monoclinic HfO2 in P21/c, C on O's site next to interstitial Cu, charge 0, spin 1/2, on the O site with 4 Hf at a mean 2.20 Å, about C1 symmetry, nucleus: Hf with 6 O at 2.04 to 2.31 Å and 1 C at 2.21 Å, 2.21 Å from the atom with the most spin by PBEsol on HSE06 geometries -> net spin on the atom (in its Voronoi cell) 0.012 electrons
HfZrO4 in Pc, W on Hf's site next to Y on Hf's site, polar orthorhombic phase, Hf and Zr in alternate (001) planes, charge -1, spin 1, about C1 symmetry, nucleus: Zr with 7 O at 2.04 to 2.31 Å, 3.43 Å from the atom with the most spin by HSE06 -> net spin on the atom (in its Voronoi cell) 0.006 electrons, net s spin on the atom (in its PAW sphere) 0.001 electrons, net d spin on the atom (in its PAW sphere) 0.004 electrons
cubic Y₂O₃ in Ia3̄, (Hf_Y–Zr_Y) defect complex, charge +1, spin 1/2, on the Y site with 6 O at a mean 2.28 Å and the Y site with 6 O at a mean 2.28 Å, about C1 symmetry, nucleus: Hf with 6 O at 2.09 to 2.13 Å, part of the defect, 4.04 Å from the atom with the most spin by HSE06 -> net spin on the atom (in its Voronoi cell) 0.008 electrons, net d spin on the atom (in its PAW sphere) 0.006 electrons
4H-SiC, (F_C–Ge_Si) defect complex, 4H polytype, charge 0, spin 1/2, on the hexagonal site of Si and the quasi-cubic site of C, about C1 symmetry, nucleus: C with 4 Si at 1.83 to 1.88 Å, 1.83 Å from the atom with the most spin by r2SCAN on HSE06 geometries -> net spin on the atom (in its Voronoi cell) 0.032 electrons
diamond cubic Si in Fd3̄m, (Au_Si–Se_Si) defect complex, charge +1, spin 1, about C3v symmetry, nucleus: Se with 3 Si at 2.42 to 2.43 Å and 1 Au at 2.74 Å, part of the defect, 2.74 Å from the atom with the most spin by PBEsol on HSE06 geometries (remark: the ground state is unsure) -> net spin on the atom (in its Voronoi cell) 0.020 electrons
zinc-blende GaP in F-43m, Mn on Ga's site, charge 0, spin 2, about C3v symmetry, nucleus: P with 4 Ga at 2.35 to 2.36 Å, 5.95 Å from the atom with the most spin, mean of 6 alike by PBEsol on HSE06 geometries -> net spin on the atom (in its Voronoi cell) 0.009 electrons
hexagonal La₂O₃, point defect Sb_La, charge -1, spin 1/2, about Cs symmetry, nucleus: O with 3 La at 2.28 to 2.33 Å, 3.02 Å from the atom with the most spin by r2SCAN on HSE06 geometries (remark: this charge is never the stable one) -> net spin on the atom (in its Voronoi cell) 0.027 electrons
wurtzite AlN in P63mc, Os on Al's site, charge -1, spin 1, about C3v symmetry, nucleus: Os with 4 N at 2.11 to 2.17 Å, part of the defect and with the most spin by HSE06 -> net spin on the atom (in its Voronoi cell) 1.337 electrons, net s spin on the atom (in its PAW sphere) 0.067 electrons, net p spin on the atom (in its PAW sphere) 0.031 electrons, net d spin on the atom (in its PAW sphere) 1.109 electrons, net f spin on the atom (in its PAW sphere) -0.004 electrons
monoclinic ZrO2 in P21/c, Mo on Zr's site, charge -1, spin 3/2, about C1 symmetry, nucleus: Zr with 7 O at 2.06 to 2.27 Å, 3.18 Å from the atom with the most spin by PBEsol on HSE06 geometries -> net spin on the atom (in its Voronoi cell) 0.009 electrons
cubic InP in F4̄3m, point defect In_P, charge -1, spin 1/2, about Cs symmetry, nucleus: In with 3 P at 2.54 to 2.56 Å and 1 In at 2.79 Å, 2.79 Å from the atom with the most spin by HSE06 -> net spin on the atom (in its Voronoi cell) 0.238 electrons, net s spin on the atom (in its PAW sphere) 0.045 electrons, net p spin on the atom (in its PAW sphere) 0.187 electrons, net d spin on the atom (in its PAW sphere) 0.015 electrons
θ-Al₂O₃, (Hf_Al–V_O) defect complex, charge 0, spin 1/2, on the Al site with 6 O at a mean 1.93 Å and the O site with 3 Al at a mean 1.79 Å, about Cs symmetry, nucleus: Hf with 5 O at 2.07 to 2.27 Å, part of the defect and with the most spin by PBEsol on HSE06 geometries -> net spin on the atom (in its Voronoi cell) 0.441 electrons
α-quartz SiO₂, (P_Si–S_O) defect complex, charge 0, spin 1/2, about C1 symmetry, nucleus: Si with 3 O at 1.61 to 1.62 Å and 1 S at 2.06 Å, 3.32 Å from the atom with the most spin by HSE06 (remark: this charge is never the stable one) -> net spin on the atom (in its Voronoi cell) 0.008 electrons, net s spin on the atom (in its PAW sphere) 0.001 electrons, net p spin on the atom (in its PAW sphere) 0.001 electrons, net d spin on the atom (in its PAW sphere) 0.001 electrons